{"compound": "amorphous In-Ga-Zn oxide (In:Ga:Zn = 1:3:2)", "system": "Ga atom (neighbours O at 1.83, 1.85, 1.86 and 1.92 Å; nearest metal Zn at 3.08 Å; 4.72 Å from the defect) at an O vacancy (charge +1; the missing O was bonded to 2 In and 1 Ga; nearest metals In at 1.6 Å, In at 2.3 Å, Ga at 2.8 Å, Zn at 3.3 Å and Ga at 3.4 Å)", "method": "LAK on r2SCAN geometries", "remark": "a learned potential made the glass; this form is never the stable one in HSE06", "s-orbital spin population in the atom's PAW sphere [electrons]": 0.002, "p component of the local spin magnetization in the PAW sphere [electrons]": 0.002, "d-orbital spin population in the atom's PAW sphere [electrons]": 0.001}
{"compound": "clean (2×2)-reconstructed GaN(0001) with gallium adatoms", "system": "neutral O atom on N's site, lateral cell area of 1.05 nm²", "method": "HSE06-D3(BJ)//r2SCAN+rVV10", "remark": "r2SCAN+rVV10 missed its lab check; may include the trapping of the dopant's carrier; the polar slab has an unscreened field", "total-energy difference E_2nd layer − E_6th layer [eV]": -1.75, "energy of the atom in the fourth layer relative to the sixth layer [eV]": -0.31}